[r2SCAN on HSE06 geometries] beta-silicon nitride, Si-site C, charge -3, spin 1/2, about C1 symmetry, nucleus: Si with 4 N at 1.71 to 2.13 Å and 1 C at 1.94 Å, 1.94 Å from the atom with the most spin (remark: this charge is never the stable one): spin-up minus spin-down electron count in the atom's Voronoi cell = -0.008 electrons
[r2SCAN with semicore states] amorphous InGaZnO4 with a low mass density of 5.24 g cm⁻³, 96 O atoms, defect-free quenched configuration #7 (remark: such values missed their lab check; a learned potential made the glass): all-site mean magnitude of C_Q (e²qQ/h) for ¹⁷O = 4.20 MHz, ⟨abs(C_Q)⟩ of ¹⁷O over the 67 sites with 3 metal–O bonds each = 4.88 MHz, ⟨abs(C_Q)⟩ of ¹⁷O over the 29 sites with 4 metal–O bonds each = 2.62 MHz
[rev-vdW-DF2//r2SCAN+rVV10] F-terminated β-Ga2O3(010) (11.6 F/nm²), reaction Ga(CH3)* + F* + Al(CH3)3(g) → Ga(CH3)2* + AlF(CH3)2(g) at a top Ga atom (originally bonded to 3 F and 2 O), simulation cell with a 1.37 nm² cross-section parallel to the surface (remark: not checked against measurements; a state may be metastable; the surface is metastable, as it has a lower form): reaction energy of the ligand uptake step = -0.24 eV
[r2SCAN with a full core hole] amorphous indium gallium zinc oxide with an atomic ratio of In:Ga:Zn = 10:1:1, O atom (neighbours Ga at 1.88 Å (which has 4 O), In at 2.14 Å (6 O), In at 2.22 Å (5 O), In at 2.24 Å (6 O)), melt-quench model no. 1, without defects, 1 eV smearing, energy calibration from the experimental ZnO peak position (remark: such values missed their lab check; a learned potential made the glass): photon energy at which the O K-edge absorption cross section first reaches 0.25 Mb = 532.31 eV, O K-edge XAS centroid (528–548 eV) = 538.51 eV, X-ray absorption peak energy Ep (O K edge, 1st of 2 peaks) = 534.3 eV, energy of the 2nd of 2 maxima in the oxygen K-edge X-ray absorption spectrum = 538.4 eV
[r²SCAN] Al in Fm-3m, cleavage through a sheet of Se on Al sites in the (111) plane, 3.63 Se per nm² or 1 per 4 primitive cells of the plane, neutral cell, cut between atomic planes 2.30 Å apart: cleavage stress σ at an opening of 2.2 Å (unrelaxed) = 1.86 GPa
[ωB97M-V//ωB97X-D3(BJ)] gas-phase dissociation NEtMe⁺ (rearranged) → C2H5 + NMe⁺ (rearranged), parent molecule: ethylmethylaminyl radical (remark: not checked against measurements): reaction energy for dissociation at 0 K = 5.47 eV
[ωB97M-V//ωB97X-D3(BJ)] reaction As(O)H(g) + e⁻ → AsH⁺(g) + O⁻(g) + e⁻ (remark: not checked against measurements): minimum energy thermochemically required for the reaction at 0 K = 12.52 eV
[HSE] wurtzite AlN with Sc on 8.33% of the cation sites, stress-free, one quasi-random Al44Sc4N48 cell: ε11^S (static, ⊥ c) = 8.11, low-frequency dielectric constant for E ∥ c, clamped cell = 9.95
[r2SCAN+rVV10] wurtzite Al0.75Sc0.25N with substitutional Hf (8.33% of cations) and substitutional C (8.33% of anions), fully relaxed, single Al32Sc12Hf4C4N44 SQS: mean in-plane Born effective charge of Al (plane normal to c) = 2.65 e, mean Born effective charge of aluminum parallel to the c axis = 2.73 e, mean in-plane Born effective charge of Hf (plane normal to c) = 3.40 e, mean Born effective charge of hafnium parallel to the c axis = 4.51 e, mean in-plane Born effective charge of Sc (plane normal to c) = 3.02 e, mean Born effective charge of scandium parallel to the c axis = 3.42 e
[r2SCAN+SOC + Boltzmann transport with a constant mean free path] SrRu2Ge2 in I4/mmm, cell and coordinates from the r²SCAN meta-GGA (remark: not checked against measurements): three-axis-averaged transverse orbital Δρ/ρ(0) at Bℓ = 100 T nm (ℓ the mean free path) = 1.1 %, three-axis-averaged transverse orbital Δρ/ρ(0) at Bℓ = 1000 T nm (ℓ the mean free path) = 37 %, longitudinal orbital MR (three-axis average, field × mean free path = 100 T nm) = 0.15 %, longitudinal orbital MR (three-axis average, field × mean free path = 1000 T nm) = 4.8 %
[optB88-vdW//r2SCAN+rVV10] bare Cu(111), reaction C4H9S* → C4H9* + S* at a full inhibitor layer of butanethiol (bound by BuSH → C4H9S* + ½ H2; 6.1 per nm²), 1.48 nm² cell (remark: r2SCAN+rVV10 missed its lab check on layers' densities and losses): ΔE‡ = 1.41 eV
[transition-state theory on RPBE with r2SCAN+rVV10's prefactor] isolated ruthenium adatom on the (110) surface of molybdenum subjected to 1.5% tensile biaxial strain (remark: not checked against measurements): Γ_hop per path in the easiest direction at 25 °C = 9.7 s⁻¹, Γ_hop per path in the easiest direction at 100 °C = 1800 s⁻¹, Γ_hop per path in the easiest direction at 250 °C = 680000 s⁻¹, Γ_hop per path in the easiest direction at 400 °C = 1.8e+07 s⁻¹
[r2SCAN+rVV10] rs-AlN with 25 cation% Zn and 25 cation% Hf, fully relaxed, single Al24Zn12Hf12N48 SQS: average Bader charge per Al atom = 2.52 e, average Bader charge per Hf atom = 2.41 e, average Bader charge per Zn atom = 1.17 e, average Bader charge per N atom = -2.15 e
[ωB97M-V/SMD//B3LYP-D4] Si-O bond-breaking step in wet etching of SiO2 (modeled by the Si(OH)3-OSiH3 cluster) by liquid water, associative reaction in pure water with 2 more waters included explicitly (remark: this method missed its lab check): largest free energy barrier at 25 °C measured from the reactants or any preceding minimum = 95.1 kJ/mol, log10 k (Eyring, per bond, k in s⁻¹, 25 °C, pure water) = -3.9
[optB88-vdW//rev-vdW-DF2] CNH2* -> CNH* + H* on RhSi(011) with the MnP structure, Si-terminated, in the b < a < c setting (remark: the same calculation in rev-vdW-DF2 missed its lab check): activation barrier relative to the adsorbed reactant = 1.07 eV
[r2SCAN-D4//ωB97X-D3(BJ)] gaseous ReF4, name: rhenium tetrafluoride (remark: not checked against measurements): vertical ionization energy = 10.49 eV, adiabatic ionization energy = 9.56 eV, EA_v = 2.73 eV